Calculated properties

Crystal  Symmetry  Case  Theory  Remark  Result
rhombohedral MnMo3Se8  R-3m  -  r²SCAN+rVV10  -  density of states within about 0.4 eV of the Fermi energy 0.561 states/eV per atom; spin polarization P close to the Fermi level 3.74 %; maximum atom-resolved spin moment 3.555 μ_B
rhombohedral Ge3Si6C5  R3m  -  rev-vdW-DF2  -  density of states within about 0.4 eV of the Fermi energy 0.269 states/eV per atom
tetragonal Mg3Zr2Hf  I4/mmm  (110)-plane biaxial strain: -3%, cell clamped out of plane  DFT-r2SCAN  -  density of states within about 0.4 eV of the Fermi energy 0.609 states/eV per atom; energy relative to the unstrained structure 20.81 meV per atom; direction-averaged in-plane stress σip (positive for tension) -5.489 GPa
monoclinic Mn4V3Ti  C2/m  -  DFT-PBEsol  -  density of states within about 0.4 eV of the Fermi energy 0.586 states/eV per atom; spin polarization P close to the Fermi level -9.33 %; maximum atom-resolved spin moment 0.239 μ_B; total-energy difference E − E(ordered Pmmm) 0.551 meV per atom
Ni2AgS4  P2/m  -1.6% biaxial strain in the (001) plane  DFT-PBEsol  -  density of states within about 0.4 eV of the Fermi energy 0.427 states/eV per atom; energy relative to the unstrained structure 3.146 meV per atom; direction-averaged in-plane stress σip (positive for tension) -1.703 GPa
tetragonal PtDySb  I-4m2  under uniaxial strain of +2% in the [001] direction  DFT-PBEsol  -  density of states within about 0.4 eV of the Fermi energy 1.767 states/eV per atom; maximum atom-resolved spin moment 4.710 μ_B; energy relative to the unstrained structure 3.143 meV per atom; uniaxial stress σ (positive in tension) 2.243 GPa
Mn2Cu3Ge  P63/mmc  -  WC  not the ground state  density of states within about 0.4 eV of the Fermi energy 0.728 states/eV per atom; spin polarization P close to the Fermi level -51.72 %; maximum atom-resolved spin moment 3.412 μ_B
Y6Rh2Al5ZnGe4  Amm2  -  DFT-HSE06  -  density of states within about 0.4 eV of the Fermi energy 0.205 states/eV per atom
hexagonal InTi4P3  P63/mmc  -  SCAN  -  density of states within about 0.4 eV of the Fermi energy 0.540 states/eV per atom
Mg3Pb3Cu4In4  C2/m  C2/m order with 75% unlike pairs  DFT-r2SCAN  -  density of states within about 0.4 eV of the Fermi energy 0.334 states/eV per atom
hexagonal V3ZrHf2N6  P-62m  -  DFT-r2SCAN  -  density of states within about 0.4 eV of the Fermi energy 0.501 states/eV per atom
monoclinic W5S8  C2/m  -  DFT (LDA)  -  density of states within about 0.4 eV of the Fermi energy 0.520 states/eV per atom
orthorhombic Ir2RuWO8  Cmm2  +3% axial strain along [100] at fixed cross-section  DFT-r2SCAN  -  density of states within about 0.4 eV of the Fermi energy 0.471 states/eV per atom
Ta5NbMo6  Immm  -4.5% biaxial strain in the (100) plane, other dimensions held  DFT (LDA)  -  density of states within about 0.4 eV of the Fermi energy 0.599 states/eV per atom
orthorhombic copper indium diselenide (CuInSe2)  Cmmm  P2/m atomic arrangement with 67% mixed pairs  GAM  -  density of states within about 0.4 eV of the Fermi energy 0.385 states/eV per atom
orthorhombic Mo14NbTa  Cmmm  -  DFT (LDA)  -  density of states within about 0.4 eV of the Fermi energy 0.590 states/eV per atom
cubic AlNi2Cr  Pm-3m  -  DFT-r2SCAN  not the ground state  density of states within about 0.4 eV of the Fermi energy 0.698 states/eV per atom; spin polarization P close to the Fermi level 9.93 %; maximum atom-resolved spin moment 3.319 μ_B; total-energy difference E − E(ordered Fm-3m) 47.76 meV per atom
trigonal Mo3TiS2Te6  P3m1  -  DFT-HSE06  -  density of states within about 0.4 eV of the Fermi energy 0.137 states/eV per atom
hexagonal Sc3As2Bi  P63/mmc  at the lattice parameters of Sc3P2Bi  DFT-HSE06  -  density of states within about 0.4 eV of the Fermi energy 0.242 states/eV per atom
rhombohedral V2Si5C7  R3m  -  DFT-r2SCAN  -  density of states within about 0.4 eV of the Fermi energy 0.252 states/eV per atom; spin polarization P close to the Fermi level 42.22 %; maximum atom-resolved spin moment 0.957 μ_B
MnFe5Ga6  Immm  -  DFT-HSE06  not the ground state  density of states within about 0.4 eV of the Fermi energy 0.224 states/eV per atom; spin polarization P close to the Fermi level -6.72 %; maximum atom-resolved spin moment 3.617 μ_B
rhombohedral Cr3Ta4C7  R3  up-up-down magnetic order  rMS-RPBEl  -  density of states within about 0.4 eV of the Fermi energy 0.327 states/eV per atom; spin polarization P close to the Fermi level -15.57 %; maximum atom-resolved spin moment 2.115 μ_B
Au7In2Ga2  C2/m  -1.5% biaxial strain in the (001) plane  DFT-r2SCAN  -  density of states within about 0.4 eV of the Fermi energy 0.285 states/eV per atom
tetragonal Sn6Au3La2  I4mm  -  DFT-PBEsol  -  density of states within about 0.4 eV of the Fermi energy 0.388 states/eV per atom
trigonal V4Se7S  P3m1  ferromagnetic (0001) sheets with alternating magnetization  DFT (LDA)  -  density of states within about 0.4 eV of the Fermi energy 0.730 states/eV per atom; maximum atom-resolved spin moment 0.745 μ_B
cubic PdPtSb4  Fd-3m  -  DFT-r2SCAN  -  density of states within about 0.4 eV of the Fermi energy 0.326 states/eV per atom; total-energy difference E − E(ordered P4/mmm) 1.397 meV per atom
rhombohedral Zn2Co3Nb2  R-3m  ISPIN = 1  r²SCAN-L  -  density of states within about 0.4 eV of the Fermi energy 0.645 states/eV per atom; relative energy (reference: run with ferromagnetic initial moments) 84.97 meV per Co atom
TaWNb2Si4As4  I4mm  -  DFT-PBEsol  -  density of states within about 0.4 eV of the Fermi energy 0.281 states/eV per atom; modulus of rigidity (Hill average) 115.2 GPa; polycrystalline Young's modulus (Hill) 283.3 GPa; second-order elastic constant C11 363.9 GPa; second-order elastic constant C12 57.14 GPa; second-order elastic constant C13 95.28 GPa
ScNb2O6  P21  -  SOGGA  -  density of states within about 0.4 eV of the Fermi energy 0.401 states/eV per atom
Zr2V4TaMoGe4  I4mm  on the lattice of Zr2Ti4TaMoGe4  DFT-PBEsol  -  density of states within about 0.4 eV of the Fermi energy 0.612 states/eV per atom; modulus of rigidity (Hill average) 58.20 GPa; polycrystalline Young's modulus (Hill) 153.1 GPa; second-order elastic constant C11 313.2 GPa; second-order elastic constant C12 27.19 GPa; second-order elastic constant C13 74.72 GPa
TiV2AlC2  P63/mmc  -  r²SCAN+SOC  -  density of states within about 0.4 eV of the Fermi energy 0.417 states/eV per atom
cubic Zn12Mn  Im-3  -  DFT-PBEsol  -  density of states within about 0.4 eV of the Fermi energy 0.407 states/eV per atom; spin polarization P close to the Fermi level -9.31 %; maximum atom-resolved spin moment 2.324 μ_B